Computed values

At the r²SCAN level, ordered In0.4Ga0.4Al0.2P (Cm) (remark: doubtful: it includes the strain energy of another functional's geometry) shows a ΔHf of -0.49 eV atom⁻¹. At the GGA-PBE level, orthorhombic TiNiSi (Pnma) (remark: doubtful: it includes the strain energy of another functional's geometry) shows a ΔHf of -0.84 eV atom⁻¹. According to GGA-PBE, AlGa5P2NAs3 (Pm) (remark: doubtful: it includes the strain energy of another functional's geometry) has a ΔHf of -0.26 eV atom⁻¹. According to PBE+D3(BJ), 1T-PtSSe has a ΔHf of -0.41 eV atom⁻¹. At the SevenNet-l3i5 (machine-learned potential) level, ordered Sn0.25Si0.25Ge0.5O2 (P2) shows a ΔHf of -1.79 eV atom⁻¹. According to GGA-PBE, the scandium indium oxide ScInO3 (R32) (remark: doubtful: it includes the strain energy of another functional's geometry) has a ΔHf of -2.47 eV atom⁻¹. At the r²SCAN level, ordered PbHf0.5Ti0.5O3 (P4mm) (remark: doubtful: it includes the strain energy of another functional's geometry) shows a ΔHf of -2.72 eV atom⁻¹. According to r²SCAN+rVV10, a freestanding sheet of GeBiSbTe4 (R3m) (1 monolayer) has a ΔHf of -0.11 eV atom⁻¹. At the LDA level, InZn3Se3S (P4/mmm) shows a ΔHf of -0.47 eV atom⁻¹. According to r²SCAN+D4, ordered Ga0.2Al0.8As (Cm) (remark: doubtful: it includes the strain energy of another functional's geometry) has a ΔHf of -0.58 eV atom⁻¹. According to LDA, In2B2AlSb5 (C2221) (remark: doubtful: it includes the strain energy of another functional's geometry) has a ΔHf of 0.27 eV atom⁻¹. Measurements on NiSi (Pnma) find a formation enthalpy of -89.6 kJ/mol (298 K). At the GGA-PBEsol level, MnP-type NiSi (Pnma) shows a ΔHf of -0.59 eV atom⁻¹.